First-principles data

crystal & space group & case & functional & calculated band gap [eV] \\
\hline
Mn2Se3 & R-3c & on the lattice of Mn2S3 & revTPSS & 0.00 \\